First-principles data

| Compound | Functional | Remark | Result |
|---|---|---|---|
| monolayer PtSeTe stacked on monolayer MoSSe | HSE06 with r2SCAN's spin-orbit shift | - | computed band gap of MoSSe 1.94 eV; computed band gap of PtSeTe 1.13 eV |
| monolayer CdI$_{2}$ stacked on monolayer HfSe$_{2}$ | HSE06 with r2SCAN's spin-orbit shift | - | computed band gap of HfSe$_{2}$ 1.13 eV; computed band gap of CdI$_{2}$ 3.12 eV |
| CF on BiOI | HSE06 with r2SCAN's spin-orbit shift | - | computed band gap of BiOI 2.01 eV; computed band gap of CF 4.91 eV |
| monolayer WSi$_{2}$N$_{4}$ stacked on monolayer PtSe$_{2}$ | HSE06 with r2SCAN's spin-orbit shift | - | computed band gap of PtSe$_{2}$ 1.74 eV; computed band gap of WSi$_{2}$N$_{4}$ 2.73 eV |
| monolayer PtTeS stacked on monolayer WS$_{2}$ | HSE06 with r2SCAN's spin-orbit shift | - | computed band gap of WS$_{2}$ 2.04 eV; computed band gap of PtTeS 1.23 eV |
| MoO3 on HfSSe | HSE06 with r2SCAN's spin-orbit shift | unreliable, as it has next to no gap | computed band gap of HfSSe 1.41 eV; computed band gap of MoO$_{3}$ 3.04 eV |
| monolayer YOI stacked on monolayer SnS | HSE06 with r2SCAN's spin-orbit shift | - | computed band gap of SnS 2.13 eV; computed band gap of YOI 4.44 eV |
| monolayer GaS stacked on monolayer Cu$_{2}$WS$_{4}$ | HSE06 with r2SCAN's spin-orbit shift | - | computed band gap of Cu$_{2}$WS$_{4}$ 2.48 eV; computed band gap of GaS 3.30 eV |
| monolayer SnS$_{2}$ stacked on monolayer ZrNBr | HSE06 with r2SCAN's spin-orbit shift | - | computed band gap of ZrNBr 2.58 eV; computed band gap of SnS$_{2}$ 2.46 eV |
| monolayer Mo$_{x}$W$_{1-x}$Se$_{2}$ (x = 0.5) stacked on monolayer ZrNCl | HSE06 with r2SCAN's spin-orbit shift | - | computed band gap of ZrNCl 2.88 eV; computed band gap of Mo$_{0.5}$W$_{0.5}$Se$_{2}$ 1.76 eV |
| monolayer Bi$_{2}$Te$_{2}$Se stacked on monolayer SnSe$_{2}$ | HSE06 with r2SCAN's spin-orbit shift | - | computed band gap of SnSe$_{2}$ 1.45 eV |
| monolayer WSeS stacked on monolayer MoSe$_{2}$ | HSE06 with r2SCAN's spin-orbit shift | - | computed band gap of MoSe$_{2}$ 1.79 eV; computed band gap of WSeS 1.90 eV |
| monolayer MgCl$_{2}$ stacked on monolayer Bi$_{2}$Se$_{3}$ | HSE06 with r2SCAN's spin-orbit shift | - | computed band gap of Bi$_{2}$Se$_{3}$ 0.915 eV; computed band gap of MgCl$_{2}$ 7.44 eV |
| MoS2 on CdPSe3 | HSE06 with r2SCAN's spin-orbit shift | - | computed band gap of CdPSe$_{3}$ 2.37 eV; computed band gap of MoS$_{2}$ 2.07 eV |
| monolayer PbI$_{2}$ stacked on monolayer WSeTe | HSE06 with r2SCAN's spin-orbit shift | - | computed band gap of WSeTe 1.49 eV; computed band gap of PbI$_{2}$ 2.54 eV |
| InSe on GaS | HSE06 with r2SCAN's spin-orbit shift | - | computed band gap of GaS 3.30 eV; computed band gap of InSe 2.39 eV |